Computed values

r2SCAN+rVV10 with HSE06 band edges gives GeBi2Te4 on SnS a conduction band offset (GeBi2Te4 relative to SnS) of -1.64 eV. r2SCAN+rVV10 gives Immm Rb2PtS2 (011) grown on P-3m1 La2O3 (0001) a work per unit area to separate the interface into two free surfaces of 0.502 J m⁻², a shortest interatomic distance across the interface of 2.78 angstrom and an interfacial dipole of -1.11 eV. r2SCAN+rVV10 with HSE06 band edges predicts that the interface between Ti (0001) and KBr (001) has an electron injection barrier of 0.893 eV. r2SCAN+rVV10 predicts that Fm-3m Pt (100) grown on P63/mmc VP (10-10) has a work per unit area to separate the interface into two free surfaces of 4.18 J m⁻², a shortest interatomic distance across the interface of 2.28 angstrom and a contact potential of 0.924 eV. r2SCAN+rVV10 gives Fm-3m Ag (111) grown on P63mc MgTe (11-20), lattice match 2 (remark: this method failed a lab check: work of separation) a work per unit area to separate the interface into two free surfaces of 0.732 J m⁻². r2SCAN+rVV10 with HSE06 band edges gives a film of I-4 Ni3P (101) on P-1 Ca2V2O7 (001) (remark: this method failed a lab check: a barrier's change between two metals on one substrate) an electron injection barrier of 0.675 eV and a hole injection barrier of 3.84 eV. r2SCAN+rVV10 with HSE06 band edges gives a vertical WSe2/CdI2 heterostructure of monolayers (remark: this method failed a lab check: barrier for holes) a valence band offset (CdI2 relative to WSe2) of -1.43 eV. r2SCAN+rVV10 gives P42/mnm TaO2 (100) grown on R-3c Al2O3 (0001) (remark: this method failed a lab check: work of separation) a work per unit area to separate the interface into two free surfaces of 0.797 J m⁻². r2SCAN+rVV10 predicts that R-3m Y2C (0001) grown on Ibam SiSe2 (010) (remark: this method failed a lab check: work of separation) has a work per unit area to separate the interface into two free surfaces of 2.41 J m⁻². r2SCAN+rVV10 gives P6/mmm YB2 (10-10) grown on R-3m Sb2Te3 (0001) a shortest interatomic distance across the interface of 2.90 angstrom and an interfacial dipole of -1.86 eV. r2SCAN with hybrid band edges predicts that BaO in contact with 4H-SiC (remark: a learned potential made the glass; this method failed a lab check: barrier for electrons) has a conduction band discontinuity (BaO minus 4H-SiC) of -0.104 eV. r2SCAN+rVV10 gives R-3m NaRhO2(0001) on R3m MoS2(0001) a work per unit area to separate the interface into two free surfaces of 0.693 J m⁻², a shortest interatomic distance across the interface of 2.95 angstrom and an interfacial dipole of -2.94 eV.